Within DFT (PBEsol), the (010) surface of K2Li3Br5 (C2/m) (6.3 Å film) is found to have an ionisation energy of 5.83 eV.
The (001) surface of Sr2La2O5 (Cmce) (13.6 Å film) was studied in vdW-DF-C09, where its ionisation energy equals 3.78 eV.
Within TM, the (100) surface of Ba2SbSnP (P21/m) (7.4 Å film) is found to have an ionisation energy of 2.93 eV.
A (001) slab of Ca1 Mg1 S2 (approximately 8 Å thick, indexed in the ordered unit cell, with Cd on the outermost Mg sites) was studied in DFT (PBEsol), where its ionisation energy equals 5.17 eV.